Simulation summary

According to DFT-HSE06, a nitrogen–gallium divacancy (V<sub>N</sub>–V<sub>Ga</sub>) in wurtzite GaN (charge -1, spin 1/2, about C1 symmetry, nucleus: Ga with 4 N at 1.93 to 1.95 Å, 1.93 Å from the atom with the most spin) (remark: the isotropic part lacks core polarization) has a ⁶⁹Ga principal hyperfine coupling constant (smallest in magnitude) of -89.0 MHz, a gallium-69 hyperfine parameter along the principal axis of second-strongest coupling of -97.5 MHz and a largest-magnitude principal value of the ⁶⁹Ga hyperfine tensor of -101 MHz.
According to DFT-HSE06, P substituting for O (P<sub>O</sub>) in beta-Ga<sub>2</sub>O<sub>3</sub> (charge +2, spin 1/2, on the O site with 3 Ga at a mean 1.91 Å, about C1 symmetry, nucleus: Ga with 3 O at 1.80 to 1.85 Å and 1 P at 2.24 Å, 2.24 Å from the atom with the most spin) (remark: this charge is never the stable one; the isotropic part lacks core polarization) has a ⁶⁹Ga principal hyperfine coupling constant (smallest in magnitude) of -33.3 MHz, a gallium-69 hyperfine parameter along the principal axis of second-strongest coupling of -41.1 MHz and a largest-magnitude principal value of the ⁶⁹Ga hyperfine tensor of -43.5 MHz.
According to DFT-HSE06, a pair made of a missing Zn atom and Si substituting for Ga (V<sub>Zn</sub>–Si<sub>Ga</sub>) in InGaZnO<sub>4</sub> (space group P2/m) (Ga and Zn ordered in rows, charge 0, spin 1/2, about C1 symmetry, nucleus: Ga with 5 O at 1.87 to 2.18 Å, 1.89 Å from the atom with the most spin) (remark: this charge is never the stable one; the isotropic part lacks core polarization) has a ⁶⁹Ga principal hyperfine coupling constant (smallest in magnitude) of -96.3 MHz, a gallium-69 hyperfine parameter along the principal axis of second-strongest coupling of -97.9 MHz and a largest-magnitude principal value of the ⁶⁹Ga hyperfine tensor of -100 MHz.